DFT results

1. RuRhP (Pnma): r²SCAN unscreened plasma energy of the conduction electrons 2.06 eV, minimum unscreened plasma energy over polarizations 1.91 eV, energy of the lowest plasmon mode 23.40 eV, total solar absorptance of an opaque surface 44 %, VLT (10 nm film) 24 %, spectral width of the indefinite-permittivity range 0.00 eV
2. monoclinic Rb3PaNp2S6 (C2/m, no. 12): r²SCAN+rVV10 magnetic moment per atom 0.00 μB per atom
3. monoclinic PdPt3Zn (P2_1/m, no. 11): r²SCAN optical dielectric constant (real part, 633 nm) -12, imaginary permittivity ε″ at 633 nm 23
4. SrAuScS3 (Pnma): r²SCAN magnitude of e²qQ/h at the Sc site 7.42 MHz, maximum scandium nuclear quadrupole resonance (NQR) frequency 1.47 MHz
5. monoclinic Sr5Ag (C2/m, no. 12): r²SCAN Sr–Ag nearest-neighbor distance 3.24 Å, closest Sr–Sr contact distance 3.95 Å
6. tetragonal GdScSb (P4/nmm, no. 129): r²SCAN+rVV10 number of interstitial electrons per formula unit 0.05
7. trigonal InRhTeO6 (P-31c, no. 163): r²SCAN per-atom electron population of the occupied Te(5s) states 0.8, centroid of the occupied Te 5s PDOS (E_VBM = 0) -10.56 eV, per-atom electron population of the occupied Te(5p) states 1.2, centroid of the occupied Te 5p PDOS (E_VBM = 0) -6.81 eV, per-atom electron population of the occupied O(2p) states 4.9, centroid of the occupied O 2p PDOS (E_VBM = 0) -4.07 eV
8. hexagonal SrAuIn (P-6m2, no. 187): r²SCAN average Bader volume of Sr 19.9 Å³, average Bader volume of Au 33.6 Å³, average Bader volume of In 29.5 Å³
9. rhombohedral NiIr2Ge3 (R-3c, no. 167): r²SCAN density of states at the Fermi level with spin-orbit coupling 0.40 per eV per atom
10. monoclinic Rb3KMg2Sn2 (Pm, no. 6): r²SCAN energy above the ground-state hull 2 meV atom⁻¹, cohesion energy 1.86 eV per atom, density ρ 2.85 g cm⁻³, E_form (SOC) -0.235 eV per atom
11. tetragonal Eu2Be2GeO7 (P-42_1m, no. 113), 151Eu Mössbauer spectrum: r²SCAN Eu isomer shift relative to EuF3 1.1 mm/s
12. triclinic C24H20Cl2CuN4O4 (P-1, no. 2): r²SCAN+rVV10 average Bader volume of N 10.6 Å³, average Bader volume of H 5.0 Å³, average Bader volume of Cu 10.1 Å³, average Bader volume of C 9.9 Å³, average Bader volume of O 16.7 Å³, average Bader volume of Cl 31.9 Å³
13. tetragonal Ca6AgGa (I4/mmm, no. 139): r²SCAN average Bader volume of Ca 28.9 Å³, average Bader volume of Ag 46.4 Å³, average Bader volume of Ga 48.7 Å³
14. rhombohedral Fe3NbV2(PO4)6 (R3, no. 146): r²SCAN+U per-atom electron population of the occupied P(3p) states 1.0, centroid of the occupied P 3p PDOS (E_VBM = 0) -7.29 eV, per-atom electron population of the occupied O(2p) states 5.1, centroid of the occupied O 2p PDOS (E_VBM = 0) -5.09 eV
15. tetragonal MoNiIr2 (I4/mmm, no. 139): r²SCAN ε2 at 0.5 eV excluding the intraband (Drude) term 102, ε2 at 0.75 eV excluding the intraband (Drude) term 69, ε2 at 1 eV excluding the intraband (Drude) term 47, ε2 at 1.25 eV excluding the intraband (Drude) term 35, ε2 at 1.5 eV excluding the intraband (Drude) term 35, ε2 at 2 eV excluding the intraband (Drude) term 36
16. triclinic ordered Sb2Se2.25S0.75 (P-1, no. 2): r²SCAN+rVV10 shifted to the HSE06 gap refractive index at 589 nm normal to the ab plane 4.19, refractive index at 589 nm for light polarized at 3° to b 5.03, refractive index at 589 nm for light polarized along a 5.51
17. orthorhombic Ti6MoCo5 (Cmmm, no. 65): r²SCAN+SOC magnetocrystalline anisotropy constant 0.010 MJ/m³, magnetocrystalline energy 0.0021 meV per magnetic atom, total spin magnetisation (μ₀M_spin) 0.22 T
18. CaCuSbTe3 (P21/m): r²SCAN+rVV10 shifted to the HSE06 gap refractive index along the b axis at 589 nm 4.42, refractive index at 589 nm in a direction 10° from the a axis 4.58, principal refractive index at 589 nm (axis inclined 21° to c) 5.53
19. monoclinic Mg2V(PO4)(P2O7) (P2_1/c, no. 14): r²SCAN+U site-projected magnetic moment of V 1.53 μ_B
20. CoTa4S8 (P63/mmc): r²SCAN average Bader volume of Co 10.5 Å³, average Bader volume of Ta 12.9 Å³, average Bader volume of S 21.1 Å³
21. La2MnIn8 (P4/mmm): r²SCAN partial DOS of La 5d states at EF per eV and La atom 0.41, partial DOS of La 4f states at EF per eV and La atom 0.11, partial DOS of Mn 3d states at EF per eV and Mn atom 0.43, partial DOS of In 5s states at EF per eV and In atom 0.063, partial DOS of In 5p states at EF per eV and In atom 0.24
22. BaPdAs (P213): r²SCAN+rVV10 computed VBM–CBM gap 0.00 eV
23. tetragonal LaZrIr (P4/nmm, no. 129): r²SCAN formation energy -0.76 eV per atom
24. tetragonal MgGa2Al2 (I4/mmm, no. 139): r²SCAN average volume per atom 18.6 Å3/atom
25. tetragonal Ba2MnPd4As3 (P-4m2, no. 115): r²SCAN partial DOS of Ba 5d states at EF per eV and Ba atom 0.43, partial DOS of Mn 3d states at EF per eV and Mn atom 0.17, partial DOS of Pd 4d states at EF per eV and Pd atom 0.40, partial DOS of As 4s states at EF per eV and As atom 0.032, partial DOS of As 4p states at EF per eV and As atom 0.61
26. Ca2MgNi4Ge3 (P-4m2): r²SCAN Vzz at the Ca nucleus 1.10 ×10²¹ V/m², EFG asymmetry parameter η at the Ca site 0.23, magnitude of e²qQ/h at the Ca site 1.09 MHz, maximum calcium nuclear quadrupole resonance (NQR) frequency 0.232 MHz, Vzz at the Mg nucleus 0.46 ×10²¹ V/m², EFG asymmetry parameter η at the Mg site 0.00
27. Cs3AcU2Te6 (C2/m): r²SCAN+rVV10 average Bader volume of Cs 41.2 Å³, average Bader volume of Ac 27.8 Å³, average Bader volume of U 25.2 Å³, average Bader volume of Te 51.9 Å³
28. ScGaGe2 (I4/mmm): r²SCAN per-atom electron population of the occupied Ge(4s) states 1.4, mean energy of the filled germanium 4s states measured from the Fermi level -8.44 eV, per-atom electron population of the occupied Ge(4p) states 2.7, mean energy of the filled germanium 4p states measured from the Fermi level -3.82 eV
29. C20H16N4O16Yb2 (P-1): HSE computed smallest direct gap 3.37 eV
30. cubic NaBaFeH6 (F-43m, no. 216): r²SCAN computed VBM–CBM gap 0.92 eV
31. orthorhombic Pd5GaAl2 (Pbam, no. 55): r²SCAN CIELAB lightness 81, color coordinate a* 0.00, b* 5, chroma (C*ab) 5
32. monoclinic C6H13NO4 (P2/c, no. 13): r²SCAN+rVV10 effective hole mass along the crystallographic c axis 0.73 m_e, hole eff. mass (b direction) 31 m_e